- Ca23GeSb8(BO3)8 [P3]: r2SCANh formation energy -2.56 eV/atom